Q: What does r²SCAN+rVV10 give for a surface Ta atom (bonded to 5 N, and to Cl of the adsorbate; 0.6 Å below the adsorbate-free surface's top heavy atom; one of 3 alike) beside intact adsorbed SiCl4 on structurally distorted (100)-oriented cubic TaN with a bare surface (at a coverage of 0.65/nm²) (remark: the thin slab distorts; the surface is metastable, as it has a lower form; partly dissociated, with a bond stretched by over 18%; at best metastable, as a reacted form is lower)?
A: The shortest Ta–N bond length is 2.17 angstrom, the d_max(Ta–N) is 2.37 angstrom and the r(Ta_surf–Cl_ads) is 2.50 angstrom.